- CaAu2AgZn2 (space group P-3m1): DFT-r2SCAN cell volume per atom 19.1 Å³/atom
- NdP5 (space group P21/m): DFT-r2SCAN spin polarization around the Fermi energy 61.46 %, maximum local spin moment 2.763 μB
- Mg2GeSe4 (space group I-42m, #121): TASK (remark: doubtful) m_h* (harmonic average over directions) 1.531 m₀
- SrIn8 (space group I4/mmm), neutral Sr interstitial, 27-atom cell: DFT-PBEsol (remark: doubtful: the cells may differ in a second way, such as a distortion that only some of them made, so their differences needn't come from the stated change) largest displacement magnitude among host-lattice atoms 2.629 Å
- ZnVO3 (space group Cmcm, #63): CHGNet 0.3.0 (machine-learned potential) cell volume per atom 14.7 Å³/atom
- ZrOsAs (space group P-62m, #189), (10-10)-oriented surface, 11.3 Å film: DFT-r2SCAN calculated bandgap 0.00 eV [lab value: bulk ZrOsAs (C22 (Fe2P type), P-62m): band gap 0 eV (a metal, no gap)]
- Ir7Al (space group Fm-3m, #225), mercury substitutional on aluminum (Hg_Al), 1 in 4: DFT-HSE06 D(E) averaged from about 0.4 eV below to about 0.4 eV above E_F 0.516 states/eV per atom
- Li2CuSn2, (001) film, about 10 Å thick: DFT (LDA) D(E) averaged from about 0.2 eV below to about 0.2 eV above E_F 0.514 states/eV per atom
- ordered Mg0.5Hg0.25Zn0.25Se (space group I-42m, #121), (1 0 0)-oriented surface, 11.9 Å film: DFT-r2SCAN EA 4.24 eV
- Sc2Rh4ZnSn (space group R-3m, #166), (10-10)-oriented surface, 5.1 Å film: DFT-PBEsol D(E) averaged from about 0.2 eV below to about 0.2 eV above E_F 0.558 states/eV per atom
- Cu2FeAlO4 (space group P-3m1, #164), (10-10)-oriented surface, 9.8 Å film: r²SCAN+rVV10 EA 4.75 eV
- Ba4Zr3O10 (space group I4/mmm, #139): DD-RSH-CAM calculated widest gap in the density of states around E_F 5.957 eV, calculated energy gap between occupied and unoccupied states 5.957 eV
- β-tantalum heminitride, barium substitutional on tantalum (Ba_Ta), 1 in 18: DFT-HSE06 D(E) averaged from about 0.4 eV below to about 0.4 eV above E_F 0.267 states/eV per atom
- ordered Ba0.5Sr0.5AgZn (space group P-3m1, #164): DFT-r2SCAN D(E) averaged from about 0.2 eV below to about 0.2 eV above E_F 0.609 states/eV per atom
- Ni8Sb (space group I4/mmm): PBEsol+DMFT largest lasting magnetic moment of any d shell in the paramagnetic regime 0.229 μB, largest instantaneous d-shell moment m_inst 1.024 μB, quasiparticle mass enhancement factor m*/m_b 1.950
- CmPd3 (space group Pm-3m), (111) surface, 9.4 Å film: DFT (LDA) (remark: not the ground state) calculated bandgap 0.00 eV